Simulation summary

| formula | space group | case | functional | charge-state +1 formation energy (EF at the VB maximum) [eV] | charge-state -1 formation energy (EF at the VB maximum) [eV] |
|---|---|---|---|---|---|
| Ca1 O6 Te1 Ti1 | P312 | Nb-on-Ti substitution, in the growth that favours it most | r²SCAN with HSE06 band edges | -2.14 | 5.15 |